First-principles data

rVV10 run on ordered ZnBr₁.₇₅Cl₀.₂₅ (Fmm2) finished: highest zone-centre vibration of the computed cell = 257.3 cm⁻¹, energy of mixing from ZnCl2 and ZnBr2 in the P42/nmc structure = 1.804 meV/atom
HSE06 run on ordered Cd₀.₅Zn₀.₅S₀.₂₅Te₀.₅Se₀.₂₅ (Pm) finished: highest zone-centre vibration of the computed cell = 265.4 cm⁻¹, energy of mixing from Cd2Zn2STe3 and Cd2Zn2SSe3 in the Amm2 structure = 14.94 meV/atom
rev-vdW-DF2 run on platinum disulfide (P6₃mc) finished: highest zone-centre vibration of the computed cell = 330.9 cm⁻¹
PET-OMAD-S (machine-learned potential) run on tungsten trisulfide (Pmma) finished: highest zone-centre vibration of the computed cell = 533.7 cm⁻¹
r2SCAN+D3(BJ) run on ordered AlSI₀.₅Br₀.₅ (P1) finished: highest zone-centre vibration of the computed cell = 492.6 cm⁻¹
LDA run on PoSe₂ (C2/m) finished: highest zone-centre vibration of the computed cell = 194.5 cm⁻¹
PET-OMAD-S+D3(BJ) (machine-learned potential) run on MgCdPbZnSe4 (I-4) finished: highest zone-centre vibration of the computed cell = 281.2 cm⁻¹
MACE-MPA-0+D3(BJ) (machine-learned potential) run on ordered Mg₀.₇₅Zn₀.₂₅Te (Cm) finished: highest zone-centre vibration of the computed cell = 270.0 cm⁻¹